Simulation summary

When intact Si–Si bond close to the Si₄O₅N₂/Si(001) interface (1.0 Å into the Si from interface 1, total charge +1, reaction: among the atoms of Si-H-Si, a step that breaks Si-H and Si-H and forms Si-Si and O-H) is calculated with HSE06 + transition-state theory with a kT/h prefactor (remark: one path at one site in one model; a more direct path may be much lower; not checked against measurements), the log10 of the zero-point-corrected forward rate per second (at 125 °C) is -11.3 and the log10 of the zero-point-corrected forward rate per second (at 400 °C) is -1.2.
When gaseous Rh(CO)2 (name: dicarbonylrhodium) is calculated with ωB97X-D3(BJ), the Hirshfeld charge on the Rh atom is 0.18 e, the Hirshfeld charge on each carbonyl ligand is -0.09 e, the Hirshfeld spin population on the Rh atom is 0.75 and the Hirshfeld spin population on each carbonyl ligand is 0.13.
When the reaction [C5H7O2]* + HfCl4 → Cl* + [C5H7O2]HfCl3* at a full inhibitor layer of acetylacetone (enol) (bound by Hacac + OH* → C5H7O2* + H2O; 2.8 per nm²) on Cu₂O(100) with bridging OH at an areal density of 5.6/nm², standing in for copper's native oxide (1.43 nm² cell, gas at 10 Pa) is calculated with transition-state theory on optB88-vdW//r²SCAN+rVV10 (remark: not checked against measurements; a product has no bond to the surface, and might desorb; from a constrained structure, not a true saddle; other bonds change too; the product can fall back, so it assumes a further step that takes 1 s; with estimated vibrations), the log10 of the net rate per site in s⁻¹, ignoring competing reactions (150 °C) is -0.5, the log10 of the net rate per site in s⁻¹, ignoring competing reactions (250 °C) is -2.2 and the log10 of the net rate per site in s⁻¹, ignoring competing reactions (350 °C) is -3.8.
When CCHCHC(CH)CHC* + O* -> CCHCHC(C)CHC* + OH* on Ru (0001) is calculated with harmonic transition-state theory on optB88-vdW//rev-vdW-DF2 (remark: the same calculation in rev-vdW-DF2 missed its lab check on barriers), the log10 of the forward rate constant in s⁻¹ (200 °C, per site at unit coverages) is -2.6, the log10 of the forward rate constant in s⁻¹ (300 °C, per site at unit coverages) is 0.2, the log10 of the forward rate constant in s⁻¹ (400 °C, per site at unit coverages) is 2.1 and the log10 of the backward rate constant in s⁻¹ (300 °C, per site at unit coverages) is 4.3.
When the vapor-phase conversion of SiH₃CH₃ and OH into SiH₃CH₂ and H₂O by an abstraction mechanism is calculated with transition-state theory with Eckart tunneling on PW6B95-D3(BJ)//ωB97X-D3(BJ), the log10 of the rate constant in cm³ molecule⁻¹ s⁻¹ (100 °C, high-pressure limit) is -11.3, the log10 of the rate constant in cm³ molecule⁻¹ s⁻¹ (200 °C, high-pressure limit) is -11.3, the log10 of the rate constant in cm³ molecule⁻¹ s⁻¹ (300 °C, high-pressure limit) is -11.3 and the log10 of the rate constant in cm³ molecule⁻¹ s⁻¹ (400 °C, high-pressure limit) is -11.3.
We ran GGA-PBEsol on Sn at the coincidence interface of Mo(110) with Ti-terminated TiN(111) (one solute atom per 0.98 nm², matched at 14:13 surface cells, rotated by 0.8°, TiN strained by 0.2% and -2.7%) (remark: not checked against measurements; an idealized interface, with no sites tried inside the TiN) and found that its segregation energy from a substitutional site in bulk Mo (negative if bound) (most stable site) is -0.74 eV.
When a Ga atom (bonded to 5 O; 2.81 Å from the defect) at interstitial H (charge +1; as a hydroxyl; nearest metals In at 2.6 Å, In at 2.7 Å, In at 2.8 Å, Ga at 2.8 Å and Zn at 2.9 Å) in amorphous InGaZnO₄ quenched at 270 K/ps is calculated with LAK on r²SCAN geometries (remark: such values missed their lab check; a learned potential made the glass; includes a lasting rearrangement of the glass), the quadrupole coupling C_Q of ⁷¹Ga is -26.8 MHz.
We ran rev-vdW-DF2 on a cluster of 2 Ni atoms on a MoS₂ monolayer (lowest form found, unreacted with the surface) (remark: the same calculation in r2SCAN+rVV10 missed its lab check) and found that its binding energy per atom against isolated adatoms (positive if bound) is 0.03 eV, its energy to detach one atom as an isolated adatom is 0.07 eV and its energy per atom relative to the bulk metal is 1.42 eV.